[PBEsol] Al2Rb2As2O7 (#44): formation enthalpy = -2.17 eV/atom
[PET-OMat-S (machine-learned potential)] PdPtSi (#189): formation enthalpy = -0.72 eV/atom
[optB88-vdW] VNbTi2O8 (#1) (remark: doubtful: it includes the strain energy of another functional's geometry): formation enthalpy = -3.13 eV/atom
[MACE-MPA-0 (machine-learned potential)] SnZrHf2O8 (#1): formation enthalpy = -3.16 eV/atom